- tetragonal La2CoO4 (space group No. 139): r²SCAN+U (remark: without LO-TO splitting) ω_max(Γ) 674 cm^-1